PBEsol gives Nb2PdS4 (C2/m) a mass per unit volume of 5.899 g/cc, an avg. NN distance r_NN of 2.445 angstrom, a lattice parameter a of 12.79 angstrom, a b lattice parameter of 3.351 angstrom, a cell length c of 6.069 angstrom and a β (conventional cell) of 114.5 °.
SevenNet-0 (machine-learned potential) predicts that Nb₂ScSi₂Y (Ima2, No. 46) (remark: without LO-TO splitting) has a highest Γ-point phonon frequency of 306 1/cm.
PBEsol gives O₆SbYZn₂ (R3, No. 146) a Hill-averaged shear modulus G_H of 63.38 GPa, a VRH Young's modulus of 166.9 GPa, an elastic constant C11 of 267.8 GPa, an elastic constant C12 of 133.7 GPa and an elastic constant C13 of 98.88 GPa.
rev-vdW-DF2 predicts that NaAg2PCl6 (R3) has an atomic volume of 28 Å³/atom.
r2SCAN gives AlCa₄Ni₄ (C2/m, No. 12) an atomic volume of 20 Å³/atom.
MACE-MPA-0 (machine-learned potential) predicts that Ca₂EuSn₄ (Immm, No. 71) has an atomic volume of 31 Å³/atom.
SevenNet-l3i5 (machine-learned potential) gives AuPdSn₄ (I4̄m2, No. 119) a lowest optical phonon frequency at Γ (imaginary shown as negative) of -29.36 1/cm.
PET-MAD-S 1.6 (machine-learned potential) predicts that BiVZn (I4/mmm, No. 139) has an atomic volume of 19 Å³/atom.
PET-OMAD-S (machine-learned potential) predicts that AsCs₂PSr₂ (P4mm, No. 99) ((001) in-plane biaxial strain of -1.5%) has an atomic volume of 38 Å³/atom.
PBEsol predicts that IrTi₄Zn₃ (Pmmm, No. 47) has a compression modulus of 145 GPa.
SevenNet-0 (machine-learned potential) gives SrCd3Al2 (P6/mmm) an elastic constant C44 of 12.05 GPa, a Poisson's ratio (Voigt–Reuss–Hill average) of 0.376, a v_L (polycrystal) of 3.445 km s⁻¹, a polycrystalline transverse sound velocity of 1.538 km s⁻¹ and a Debye temperature from elastic constants of 178.6 K.
PBEsol predicts that Au₄Cu₃Hg (I4/mmm, No. 139) (cell parameters taken from Au₄Cu₃Zn) has an electronic density of states near the Fermi level (within about 0.2 eV) of 0.287 states/eV per atom.
r2SCAN predicts that AgAsF₄ (P4/mmm, No. 123) (remark: doubtful) has a hole eff. mass (directional harmonic avg.) of 6.553 m_0.
PBEsol predicts that Al₄N₆ScY (Pm, No. 6) (+2.4% uniaxial deformation along [001], cell otherwise fixed) has an electron effective mass of 0.34 m_0.
HSE06+D3(BJ) predicts that NbTe₂ (P6̄m2, No. 187) (-1% [11̄00] uniaxial strain) has a calculated energy gap of 0.0 eV. Experiment gives unstrained NbTe2 (phase not stated) a band gap of 0 eV (metallic, no gap).
r2SCAN predicts that Sn₃Te₅Zn₂ (R3̄m, No. 166) has an atomic volume of 28 Å³/atom.